Calculations on rhombohedral ordered LiMg$_{0.5}$Cd$_{0.5}$N (#160) with mTASK yield an electron effective mass of 0.21 m_e.

Calculations on MgCdZn4Se6 (P3m1) (-0.75% uniaxial strain along [1-100]) with DFT (PBEsol) yield an electron effective mass of 0.10 m_e.